Simulation summary

According to r²SCAN+rVV10, CrP2 (space group C2/m) has a mean density of states in a window of roughly ±0.2 eV centred on E_F of 0.209 states/eV per atom.
According to DFT-PBEsol, the (001) surface of Ir2Co5 (space group C2/m) (5.6 Å film) (remark: doubtful: two programs disagree under PBEsol) has a mean density of states in a window of roughly ±0.2 eV centred on E_F of 1.690 states/eV per atom, a spin polarization near E_F of -38.27 % and a highest spin moment of any atom of 1.758 μ_B.
At the WC level, the (110) surface of Zr3Mn2Zn (space group P4/mmm) (4.5 Å film) shows a mean density of states in a window of roughly ±0.2 eV centred on E_F of 1.298 states/eV per atom, a spin polarization near E_F of -22.04 % and a highest spin moment of any atom of 1.977 μ_B.
According to DFT-r2SCAN, the (11-20) surface of Ti4GeC2Bi (space group P-6m2) (4.7 Å film) has a mean density of states in a window of roughly ±0.2 eV centred on E_F of 0.459 states/eV per atom.